Computed values

We ran PBEsol on BaAg2Ga3 in No. 191 and found that its volume is 20.8 Å³/atom.
When silicon-site gold in silicon(IV) oxide in No. 182 (site fraction 1/12) is calculated with PBEsol, the net spin moment of the cell is 3 μB and the largest spin moment on one atom is 0.917 μB.
We ran HISS on the (11-20) surface of SrZnOTe in No. 186 (film 8.3 angstroms in thickness) (remark: doubtful: it includes the strain energy of another functional's geometry) and found that its surface energy is 0.46 J/m2.
When Ca2Nb4IrPt3 in Amm2 is calculated with BEEF-vdW (remark: doubtful: it relaxed to a cell whose proportions differ from the given one's by over 8%), the volume is 21.2 Å³/atom.
When silicon-site bismuth (site 2 of 2) in AuSiAs in No. 1 (site fraction 1/12) is calculated with HSE06, the calculated widest gap near the Fermi level is 0.546 eV and the calculated gap between filled and empty levels is 0.000 eV.
We ran PBEsol on cobalt-site magnesium in Ca3ScCoO6 in No. 167 (site fraction 1/4) and found that its net spin moment of the cell is 1 μB and its largest spin moment on one atom is 0.278 μB.
We ran SevenNet-0 (machine-learned potential) on the (11-20) surface of La2SbSe in No. 166 (film 6.6 angstroms in thickness) and found that its surface energy is 0.78 J/m2.
When Pt substituting for Ir in MgYIr4 in F-43m (25% Pt) is calculated with r2SCAN, the density of states within about 0.4 eV of the Fermi level is 0.701 states/eV per atom.